AgHf2Ti (No. 123) was studied in MACE-MPA-0 (machine-learned potential), where its min. optical phonon freq. at Γ (imag. as negative) equals 79.37 cm^-1.
CaNiSi2 (No. 166) was studied in r²SCAN, where its min. optical phonon freq. at Γ (imag. as negative) equals 134.8 cm^-1, its phonon-induced electrical resistivity parallel to the basal plane at 300 K equals 11.43 uOhm cm, its 300 K lattice-scattering resistivity along c equals 24.39 uOhm cm, its electron-phonon coupling strength λ equals 0.292 and its electron mean free path (EMFP) at 300 K equals 11.80 nm.